Computed values

crystal  space group  case  theory  computed min. direct gap [eV]
TaNb2VO10  P-4  -2.4% biaxial strain in the (001) plane  PBEsol  2.351